Calculated properties

[r2SCAN+rVV10] ReTcS4 [P-1]: quadrupole coupling size (Tc) = 9.28 MHz, highest NQR line (Tc) = 1.51 MHz
[r2SCAN+SOC] RbNa2In3Br6 [C2/m]: r2SCAN gap with the coupling = 2.73 eV